Calculated properties

Calculations on trigonal Hg1 Mg2 S4 Zn1 (space group P3m1, no. 156) with HSE06 yield an a-axis lattice constant of 4.008 Å, a lattice parameter c of 13.10 Å, a mass per unit volume of 4.035 g/cm^3, an average nearest-neighbor distance of 2.429 Å and a min. internuclear distance of 2.353 Å.
Calculations on a neutral O vacancy (site 2 of 5) in Li2UMo2O10 (space group P-1) (30-atom cell, from the pure elements) with HSE06 (remark: doubtful: it includes the strain energy of another functional's geometry) yield an energy of formation of 5.0 eV.
Calculations on Hf2Se3 (space group P21/m) with PET-MAD-S 1.6 (machine-learned potential) yield an atomic volume of 23 Å³ per atom.
With HISS, we obtain for La6GeTe3S2 (space group C2/m) a theoretical VBM–CBM gap of 0.0 eV.
Calculations on the (100) surface of BaMg2AuSi (space group I4mm) (9.1 Å film) with r2SCAN yield a work function of 3.2 eV.
With HSE06, we obtain for a neutral Ba interstitial in BaPbHf2O6 (space group Amm2) (30-atom cell) a greatest distance moved by any host atom of 2.864 Å.
Calculations on Zr substituting for Fe in L12 FePd3 (space group Pm-3m) (1 in 8) with r2SCAN yield a density of states within about 0.4 eV of the Fermi energy of 0.688 states/eV per atom, a spin polarization around the Fermi energy of -34.60 % and a largest atomic spin magnetic moment of 3.635 μ_B.
Calculations on Pt2ZnGa2 (space group P-3m1) with HSE06 yield a density of states within about 0.4 eV of the Fermi energy of 0.255 states/eV per atom, an isotropic shear modulus μ (Hill approximation) of 51.96 GPa, an E_VRH of 139.7 GPa, an elastic stiffness constant C11 of 207.8 GPa, an elastic stiffness constant C12 of 101.3 GPa and an elastic stiffness constant C13 of 118.1 GPa.
Calculations on substitutional magnesium on the titanium site (Mg_Ti) (site 2 of 2) in orthorhombic C8 Ta5 Ti3 (space group C222, no. 21) (1 of 6 replaced) with PBEsol yield a density of states within about 0.4 eV of the Fermi energy of 0.273 states/eV per atom.
With HISS, we obtain for tetragonal Ca3 Cu1 N2 O1(110) (space group P4/mmm, no. 123) (4.9-Å-thick slab) (remark: doubtful: it includes the strain energy of another functional's geometry) a specific surface energy of 0.7 J/m².
With r2SCAN, we obtain for CrFe4Ir4 (space group I4/mmm) (remark: doubtful: the cell and its end members may not have kept one structure) a formation energy referenced to the I4/mmm phases of Fe5Ir4 and Cr5Ir4 of -87.80 meV atom⁻¹.
Calculations on substitutional silicon on the aluminum site (Si_Al) (next to 3 As and 1 P) in monoclinic Al3 As5 In3 P1 (space group Pm, no. 6) (1 of 6 replaced) with HSE06 yield a ΔE_sub of 2.1 eV.
Calculations on orthorhombic Ba1 H1 I1 Se1 (space group Cmc21, no. 36) with r2SCAN yield a directionally averaged hole effective mass (harmonic mean) of 1.897 m_e.
With optPBE-vdW, we obtain for tetragonal Bi4 Sc5 Se1 (space group I4/mmm, no. 139) a density of states within about 0.2 eV of the Fermi energy of 0.320 states/eV per atom.
With r2SCAN, we obtain for monoclinic Ge1 Ni1 V1 (space group P21/m, no. 11) an a-axis lattice constant of 2.762 Å, a b of 4.044 Å, a lattice parameter c of 6.776 Å, a mass per unit volume of 8.041 g/cm^3, an average nearest-neighbor distance of 2.417 Å and a cell angle beta (conventional cell) of 96.00 deg.
Calculations on ScZrGe (space group P4/nmm) with GAM yield a density of states within about 0.2 eV of the Fermi energy of 0.865 states/eV per atom.
Calculations on monoclinic Cl1 H1 K2 O1 (space group P21/m, no. 11) with HISS yield an average electron effective mass of 0.48 m_e.
With HSE03, we obtain for tetragonal Au1 Mo1 V2(101) (space group P4/nmm, no. 129) (9.0-Å-thick slab) a density of states within about 0.2 eV of the Fermi energy of 0.766 states/eV per atom.
With r2SCAN+SOC, we obtain for a neutral zirconium vacancy defect (Vac_Zr) (12-fold site) in monoclinic N2 O1 Zr8 (space group C2/m, no. 12) (pure-element reservoirs, 33-atom supercell) (remark: doubtful: it includes the strain energy of another functional's geometry) an energy of formation of 2.8 eV.
With r2SCAN+SOC, we obtain for a neutral In vacancy (6-fold site) in CaMg6In4 (space group P-6m2) (33-atom cell) a density of states within about 0.4 eV of the Fermi energy of 0.341 states/eV per atom.
With SevenNet-0 (machine-learned potential), we obtain for monoclinic Hf1 Se3 Te3 Ti1 Zr1 (space group Cm, no. 8) (remark: doubtful: it includes the strain energy of another functional's geometry) a formation energy referenced to the Cm phases of HfZrTiTe6 and HfZrTiSe6 of -11.26 meV atom⁻¹.
With PBEsol, we obtain for rhombohedral Fe2 Ru2 V3(0001) (space group R-3m, no. 166) (5.9-Å-thick slab) (remark: doubtful) a specific surface energy of 3.1 J/m².
Calculations on monoclinic Cd1 Ga2 O6 Sn1(001) (space group C2/c, no. 15) (8.3-Å-thick slab) with HSE06 yield a theoretical VBM–CBM gap of 2.4 eV.
Calculations on tetragonal Cu3 Ru1 Y4(110) (space group P4/mmm, no. 123) (7.2-Å-thick slab) with LDA yield a work function of 3.0 eV.
Calculations on substitutional vanadium on the molybdenum site in tetragonal Al2 Mo1 O6 (space group P42/mnm, no. 136) (1 of 4 replaced) with PET-MAD-S 1.6 (machine-learned potential) yield a ΔE_sub of 0.7 eV.
With AM05, we obtain for orthorhombic Ag3 Hf1 Pt2 Sc2 (space group Amm2, no. 38) (remark: doubtful: it includes the strain energy of another functional's geometry) a formation energy referenced to the P-62m phases of Sc3Pt2Ag3 and Hf3Pt2Ag3 of -4.392 meV atom⁻¹.
Calculations on substitutional antimony on the tellurium site (Sb_Te) in monoclinic Ag2 Al2 Se3 Te1 (space group C2, no. 5) (1 of 4 replaced) with HSE06 yield a ΔE_sub of 1.7 eV.
With r2SCAN, we obtain for the neutral hydrogen interstitial (H_i) in tetragonal ordered In0.75Ga0.25N (space group I-42m, no. 121) (32 atoms/cell) a greatest distance moved by any host atom of 0.218 Å.
Calculations on orthorhombic Li3 P1 Se4 (space group Pmn21, no. 31) with DD-r2SCANH yield a theoretical VBM–CBM gap of 3.6 eV.
With HSE06, we obtain for trigonal Cd1 O3 Sr2(11-20) (space group P-3m1, no. 164) (10.6-Å-thick slab) a theoretical lowest direct bandgap of 2.849 eV.
With optB86b-vdW+U+SOC, we obtain for GdPt2Si2 (space group P4/nmm) a density of states within about 0.4 eV of the Fermi energy of 0.451 states/eV per atom, a largest atomic spin magnetic moment of 6.872 μ_B and a largest magnitude of the atomic orbital moment μ_L of 0.007 μ_B.
Calculations on the (001) surface of Ta10Nb (space group C2/m) (21.3 Å film) with HSE12s yield a theoretical VBM–CBM gap of 0.0 eV.